1. molybdenum monocarbide in P-6m2, cobalt substituting for molybdenum: optB86b-vdW on r2SCAN geometries (remark: not checked against measurements) Co impurity formation energy, referenced to bulk Co and bulk Mo 2.37 eV
2. an extra Al atom in amorphous Ti42Si8N50, relaxed from the largest voids, mean over sites: PBEsol on r2SCAN geometries (remark: not checked against measurements; a learned potential made the glass) E_sol (ref. bulk Al) -0.58 eV
3. Al3Ru2 in I4/mmm, chlorine in an interstitial position, most stable site, Cl next to 2 Al and 4 Ru, Cl taken from Cl2 gas: PBEsol on rescaled r2SCAN geometries (remark: not checked against measurements) energy of solution ΔE_sol (ZPE not included) 3.85 eV, E_sol incl. r2SCAN ZPE 3.90 eV
4. scandium trialuminide in Pm-3m, Cl bound to the Al vacancy, Cl next to 8 Al and 4 Sc, including the vacancy's formation, Cl taken from Cl2 gas, removed Al referred to the pure element: RPBE on rescaled r2SCAN geometries (remark: not checked against measurements) energy of solution ΔE_sol (ZPE not included) 1.56 eV, E_sol incl. r2SCAN ZPE 1.56 eV